DFT results

When KCrP2SeS6 (space group C2) is calculated with r²SCAN+rVV10, the shortest P–S distance is 2.01 Å, the shortest P–Se distance is 2.29 Å, the shortest Cr–S distance is 2.41 Å and the shortest K–S distance is 3.36 Å.
We ran r²SCAN+U on monoclinic lutetium nickelate and found that its bulk modulus B is 201 GPa.
When HfLiCsF6 (space group P-31c, no. 163) is calculated with r2SCAN, the E(VB) − E(VB−1) is 0.02 eV.
When CrBa2F6 (space group Cmce, no. 64) is calculated with r²SCAN+U, the 5p orbital population per Ba atom (occupied states) is 5.9, the barycentre of the filled part of the Ba 5p band referenced to the valence band edge E_v is -12.93 eV, the 3d orbital population per Cr atom (occupied states) is 4.3, the barycentre of the filled part of the Cr 3d band referenced to the valence band edge E_v is -1.83 eV, the 2p orbital population per F atom (occupied states) is 5.7 and the barycentre of the filled part of the F 2p band referenced to the valence band edge E_v is -5.68 eV.
When LaMgAu2Zn (space group I-4m2) is calculated with r2SCAN, the plasma energy is 5.37 eV, the Fermi velocity v_F (rms) is 6.45 ×10⁵ m/s, the bulk resistivity × electron mean free path is 11.4 ×10⁻¹⁶ Ω m², the lowest Drude plasma frequency is 5.18 eV, the ħω_p (max) is 5.46 eV and the resistivity–mean free path product along the best axis is 10.8 ×10⁻¹⁶ Ω m².
When PtMoV2 (space group P4/mmm, no. 123) is calculated with r2SCAN, the reflectivity at 450 nm is 57 %, the reflectivity at 550 nm is 63 %, the reflectivity at 633 nm is 66 % and the reflectivity at 650 nm is 66 %.
When NpScYO6 (space group P-31c, no. 163) is calculated with HSE06, the computed E_g (direct) is 3.87 eV.
When Ti4HfSe10 (space group P-3m1, no. 164) is calculated with r²SCAN+rVV10, the hafnium 5d density of states at the Fermi energy per eV per hafnium atom is 0.024, the titanium 3d density of states at the Fermi energy per eV per titanium atom is 0.28 and the selenium 4p density of states at the Fermi energy per eV per selenium atom is 0.057.
When C13H5F5O2 (space group P2_1, no. 4) is calculated with r²SCAN+rVV10, the ΔH_f is -0.46 eV atom⁻¹.
We ran r2SCAN on Ga4Nb3Ti (space group Pmn2_1, no. 31) and found that its ⟨q_Bader⟩(Ti) is 1.03 e, its ⟨q_Bader⟩(Nb) is 0.51 e and its ⟨q_Bader⟩(Ga) is -0.64 e.
When ScMgCu2 (space group Fm-3m) is calculated with r2SCAN, the Fermi-level density of states is 0.58 per eV per atom.
We ran r2SCAN on ScMg2Au (space group Cmcm) and found that its 3d orbital population per Sc atom (occupied states) is 2.0, its centroid of the occupied Sc 3d PDOS (E_F = 0) is -1.46 eV, its 5d orbital population per Au atom (occupied states) is 9.7 and its centroid of the occupied Au 5d PDOS (E_F = 0) is -5.38 eV.